Computed values

compound  space group  system  functional  calculated energy gap [eV]
In<sub>5</sub>N<sub>3</sub>P<sub>2</sub>  R3m  (11-20) face, 3.7 Å thick film  r2SCAN  1.58
ordered Hf<sub>0.5</sub>Zr<sub>0.5</sub>SeTe  Pm  2D slab, thickness of 4 layers  HSE06+D3(BJ)  0.21